Computed values

Crystal & Case & Functional & Remark & Result \\
\hline
Ag substituting for one Ru atom at a depth of 0.2 Å in Ru/Si-terminated RuSi(110) (CsCl structure) & - & RPBE on rescaled rev-vdW-DF2 geometries & the same calculation in rev-vdW-DF2 missed its lab check on pure metals & E$_{sub}$ (Ag replacing Ru, solid Ag and Ru as references) 1.13 eV \\
Sb in place of one Mo atom 4.0 Å below the stepped Mo(321) surface & - & BEEF-vdW on rescaled rev-vdW-DF2 geometries & the same calculation in rev-vdW-DF2 missed its lab check on pure metals & energy change on replacing one molybdenum atom with antimony drawn from gaseous SbH$_3$ less 3/2 H$_2$, the removed atom going to solid molybdenum -0.50 eV \\
S in place of one Cu atom in the top plane of the Cu(110) surface & - & RPBE on rescaled rev-vdW-DF2 geometries & the same calculation in rev-vdW-DF2 missed its lab check on pure metals; metastable, as the impurity lies lower away from the site & substitution energy ΔE$_{sub}$ (S reservoir: H$_2$S gas minus H$_2$, Cu reservoir: solid Cu) -0.61 eV; ΔE$_{seg}$ (this site minus the equivalent site at 3.7 Å depth) -1.73 eV \\
Br in place of one Al atom in the top plane of the Al/Ru-terminated RuAl(110) surface & Br relaxes off the site & r²SCAN+rVV10 on rescaled rev-vdW-DF2 geometries & the same calculation in rev-vdW-DF2 missed its lab check on pure metals; the slab may have a lower magnetic state & formation energy of substitutional Br on the Al site relative to HBr(g) − 1/2 H$_2$(g) and Al(s) 1.07 eV; ΔE$_{seg}$ (this site minus the equivalent site at 4.2 Å depth) -3.65 eV \\
I in place of one N atom in the top plane of the TiN(100) surface & off-site relaxation of I & RPBE on rescaled rev-vdW-DF2 geometries & the same calculation in rev-vdW-DF2 missed its lab check on pure metals; run without spin, though it may be magnetic & substitution energy (I taken from gaseous HI minus ½ H2, N returned to gaseous NH3 minus 3/2 H2) -0.62 eV \\
Ge in place of one Si atom 5.0 Å below the Ni/Si-terminated NiSi(010) surface & axes b < a < c & RPBE on rescaled rev-vdW-DF2 geometries & the same calculation in rev-vdW-DF2 missed its lab check on pure metals & E$_{sub}$ (Ge replacing Si, solid Ge and Si as references) 0.52 eV \\
S in place of one Co atom 3.8 Å below the Si-terminated CoSi2(111) surface & - & RPBE on rescaled rev-vdW-DF2 geometries & the same calculation in rev-vdW-DF2 missed its lab check on pure metals; the thin clean slab is slightly more stable with its upper planes slid & formation energy of substitutional S from gaseous H$_2$S, yielding H$_2$ gas and ferromagnetic bulk Co 2.39 eV \\
single substitutional Mo impurity in the surface plane of Ta(110) & - & rev-vdW-DF2 & this method missed its lab check on pure metals & E$_{sub}$ (Mo replacing Ta, solid Mo and Ta as references) -0.17 eV; ΔE$_{seg}$ (this site minus the equivalent site at 4.6 Å depth) 0.22 eV \\
Zn in place of one Rh atom 3.7 Å below the Rh(100) surface & - & RPBE on rescaled rev-vdW-DF2 geometries & the same calculation in rev-vdW-DF2 missed its lab check on pure metals & E$_{sub}$ (Zn replacing Rh, solid Zn and Rh as references) -0.38 eV \\
Ag_W defect 4.4 Å below the W(110) surface & - & BEEF-vdW on rescaled rev-vdW-DF2 geometries & the same calculation in rev-vdW-DF2 missed its lab check on pure metals & E$_{sub}$ (Ag replacing W, solid Ag and W as references) 2.60 eV \\
Sb_Si in NiSi$_2$(111) (Si termination, depth 3.0 Å) & - & BEEF-vdW on rescaled rev-vdW-DF2 geometries & the same calculation in rev-vdW-DF2 missed its lab check on pure metals & energy change on replacing one silicon atom with antimony drawn from gaseous SbH$_3$ less 3/2 H$_2$, the removed atom going to solid silicon 0.38 eV; ΔE$_{seg}$ (this site minus the equivalent site at 4.6 Å depth) -0.03 eV \\
single substitutional Al impurity in the surface plane of Ir(100) & - & r²SCAN+rVV10 on rescaled rev-vdW-DF2 geometries & the same calculation in rev-vdW-DF2 missed its lab check on pure metals; the real surface reconstructs, unlike this one & E$_{sub}$ (Al replacing Ir, solid Al and Ir as references) -1.86 eV; ΔE$_{seg}$ (this site minus the equivalent site at 3.8 Å depth) -0.43 eV \\
S_Si in WSi$_2$(112) (tetragonal phase, Si termination, depth 2.5 Å) & - & BEEF-vdW on rescaled rev-vdW-DF2 geometries & the same calculation in rev-vdW-DF2 missed its lab check on pure metals & substitution energy ΔE$_{sub}$ (S reservoir: H$_2$S gas minus H$_2$, Si reservoir: solid Si) 1.19 eV; ΔE$_{seg}$ (this site minus the equivalent site at 4.4 Å depth) -0.08 eV \\
C in place of one Si atom 2.7 Å below the Si-terminated IrSi(011) surface & axes b < a < c, C relaxes off the site & BEEF-vdW on rescaled rev-vdW-DF2 geometries & the same calculation in rev-vdW-DF2 missed its lab check on pure metals & substitution energy of C for Si (C referenced to gas-phase CH$_4$ minus 2 H$_2$, Si to solid Si) 4.45 eV; ΔE$_{seg}$ (this site minus the equivalent site at 4.5 Å depth) -0.66 eV \\
P in place of one Si atom 2.7 Å below the Si-terminated hexagonal MoSi2(10-11) surface & - & BEEF-vdW on rescaled rev-vdW-DF2 geometries & the same calculation in rev-vdW-DF2 missed its lab check on pure metals & energy change on replacing one silicon atom with phosphorus drawn from gaseous PH$_3$ less 3/2 H$_2$, the removed atom going to solid silicon 0.05 eV; ΔE$_{seg}$ (this site minus the equivalent site at 4.5 Å depth) -0.09 eV \\
one fluorine atom incorporated on the silicon sublattice of TiSi at 0.7 Å below the Si/Ti-terminated (210) face & axes b < c < a, F relaxes off the site & r²SCAN+rVV10 on rescaled rev-vdW-DF2 geometries & the same calculation in rev-vdW-DF2 missed its lab check on pure metals & formation energy of substitutional F on the Si site relative to HF(g) − 1/2 H$_2$(g) and Si(s) 0.45 eV; ΔE$_{seg}$ (this site minus the equivalent site at 5.0 Å depth) -0.93 eV \\
O_Ru defect 4.4 Å below the Ru(10-11) surface & off-site relaxation of O & r²SCAN+rVV10 on rescaled rev-vdW-DF2 geometries & the same calculation in rev-vdW-DF2 missed its lab check on pure metals & substitution energy ΔE$_{sub}$ (O reservoir: H$_2$O gas minus H$_2$, Ru reservoir: solid Ru) 3.87 eV \\
C54-TiSi$_2$(111) slab with one Sn atom substituted at the Ti site 1.0 Å below its Si-terminated surface & cell edges a₀ < b₀ < c₀, Sn sits off the site in the optimized structure & BEEF-vdW on rescaled rev-vdW-DF2 geometries & the same calculation in rev-vdW-DF2 missed its lab check on pure metals; the clean surface is partly reconstructed & E$_f$(Sn_Ti) with μ_Sn from solid α-Sn and μ_Ti from solid Ti 1.96 eV; ΔE$_{seg}$ (this site minus the equivalent site at 4.7 Å depth) -2.79 eV \\
one Ag atom filling a single Rh vacancy 4.3 Å beneath the Al/Rh-terminated (110) facet of RhAl & - & rev-vdW-DF2 & this method missed its lab check on pure metals & E$_{sub}$ (Ag replacing Rh, solid Ag and Rh as references) 2.46 eV \\
Mg in place of one Si atom in the top plane of the Si-terminated TaSi2(10-12) surface & - & BEEF-vdW on rescaled rev-vdW-DF2 geometries & the same calculation in rev-vdW-DF2 missed its lab check on pure metals & E$_{sub}$ (Mg replacing Si, solid Mg and Si as references) 1.02 eV; ΔE$_{seg}$ (this site minus the equivalent site at 4.2 Å depth) -0.59 eV \\
W_Cu in a-Cu$_{50}$Ta$_{50}$ & average over sites & PBEsol on r²SCAN geometries & not checked against measurements; a learned potential made the glass; only 2 sites gave a value & substitution energy relative to bulk W and bulk Cu 0.67 eV \\
Na on W's site in amorphous W2C & mean over sites & PBEsol on r²SCAN geometries & not checked against measurements; a learned potential made the glass & substitution energy relative to bulk Na and bulk W 1.92 eV \\
P_Ta defect at a depth of 3.7 Å in N-terminated ε-TaN(10-11) & - & RPBE on rescaled rev-vdW-DF2 geometries & the same calculation in rev-vdW-DF2 missed its lab check on pure metals; metastable, as a structure with a displaced host atom lies lower & energy change on replacing one tantalum atom with phosphorus drawn from gaseous PH$_3$ less 3/2 H$_2$, the removed atom going to solid tantalum 5.44 eV \\
Si-terminated PtSi(011) with one Pt atom 4.0 Å below the surface replaced by Al & cell edges b₀ < a₀ < c₀ & BEEF-vdW on rescaled rev-vdW-DF2 geometries & the same calculation in rev-vdW-DF2 missed its lab check on pure metals & E$_{sub}$ (Al replacing Pt, solid Al and Pt as references) 1.76 eV \\
Si on Ta's site in amorphous Ta4N5 & mean over sites & PBEsol on r²SCAN geometries & not checked against measurements; a learned potential made the glass & substitution energy relative to bulk Si and bulk Ta 1.24 eV \\
one Ni atom filling a single Ir vacancy 0.3 Å beneath the Al/Ir-terminated (110) facet of IrAl & - & BEEF-vdW on rescaled rev-vdW-DF2 geometries & the same calculation in rev-vdW-DF2 missed its lab check on pure metals & substitutional defect formation energy E$_f$ (μ_Ni from ferromagnetic bulk Ni, μ_Ir from bulk Ir) 0.47 eV; ΔE$_{seg}$ (this site minus the equivalent site at 4.4 Å depth) -0.28 eV \\
phosphorus incorporated at one Al lattice site 2.3 Å beneath the Al-terminated (001) surface of CuAl$_2$ (θ) & - & rev-vdW-DF2 & this method missed its lab check on pure metals & energy change on replacing one aluminum atom with phosphorus drawn from gaseous PH$_3$ less 3/2 H$_2$, the removed atom going to solid aluminum 0.29 eV; ΔE$_{seg}$ (this site minus the equivalent site at 4.7 Å depth) 0.01 eV \\
Ga_Pt defect 4.6 Å below the Pt(111) surface & - & RPBE on rescaled rev-vdW-DF2 geometries & the same calculation in rev-vdW-DF2 missed its lab check on pure metals & energy change on replacing one platinum atom with gallium drawn from gaseous GaH$_3$ less 3/2 H$_2$, the removed atom going to solid platinum -2.87 eV \\
N_Si in ZrSi$_2$(021) (Si termination, depth 5.3 Å) & axes c < a < b & rev-vdW-DF2 & this method missed its lab check on pure metals & energy change on replacing one silicon atom with nitrogen drawn from gaseous NH$_3$ less 3/2 H$_2$, the removed atom going to solid silicon 2.93 eV \\
one Cl atom filling a single Si vacancy 4.4 Å beneath the Co/Si-terminated (100) facet of CoSi & - & RPBE on rescaled rev-vdW-DF2 geometries & the same calculation in rev-vdW-DF2 missed its lab check on pure metals; the clean slab may be magnetic; run without spin, though it may be magnetic & formation energy of substitutional Cl on the Si site relative to HCl(g) − 1/2 H$_2$(g) and Si(s) 5.46 eV \\
Al in place of one Si atom 2.6 Å below the Si/Ti-terminated Ti5Si3(0001) surface & - & r²SCAN+rVV10 on rescaled rev-vdW-DF2 geometries & the same calculation in rev-vdW-DF2 missed its lab check on pure metals; the slab may have a lower magnetic state & E$_{sub}$ (Al replacing Si, solid Al and Si as references) 1.28 eV; ΔE$_{seg}$ (this site minus the equivalent site at 5.1 Å depth) -0.09 eV \\
Si-terminated Mo$_3$Si(110) with one Mo atom 0.6 Å below the surface replaced by I & off-site relaxation of I & r²SCAN+rVV10 on rescaled rev-vdW-DF2 geometries & the same calculation in rev-vdW-DF2 missed its lab check on pure metals; metastable, as the impurity lies lower away from the site & formation energy of substitutional I on the Mo site relative to HI(g) − 1/2 H$_2$(g) and Mo(s) 1.04 eV; ΔE$_{seg}$ (this site minus the equivalent site at 4.1 Å depth) -4.57 eV \\